Compound & Symmetry & System & Functional & Distance from the H atom to its nearest neighbour, O (charge +1) [Å] \\
\hline
inverse spinel O4SnZn2 & P4122, tetragonal & H interstitial defect & r2SCAN & 0.99 \\